Crystal & Space group & Method & Product of λ and the phonons' mean square energy [meV²] & Logarithmic mean energy of the phonons that couple [meV] \\
\hline
YbBi2 & Cmcm & PBEsol & 21 & 7.2 \\